Simulation summary

Formula  Case  Theory  Remark  Result
hydroxylated (101) face of α-cristobalite (SiO₂) bearing 4.9 Q³ silanols per nm²  etch step (*O)3Zr(OH) + HCl(g) → (*O)3ZrCl + H2O(g) (HCl replacing OH; Zr in place of the reacting Si atom), 1.63 nm² slab model  r²SCAN+rVV10  the saddle covers only a later part of the step; the saddle may be that of another motion  change in the slab's outward dipole per simulation cell on going from the unreacted surface to the saddle point 0.08 e Å
otherwise H-covered Si(110)  reaction SiH2CH3* + H* → SiH2* + CH4(g) (elimination from an adsorbed fragment; the group's CH3 leaves with the other site's H) at two bonded surface atoms (Si-SiH2CH3 and Si-H), 1.25 nm² cell  r²SCAN+rVV10  -  μz(TS) − μz(initial surface) per cell with z pointing out of the surface 0.48 e Å; net Hirshfeld charge on the reacting H centre at the saddle point 0.03 e; net Hirshfeld charge on the reacting C centre at the saddle point -0.13 e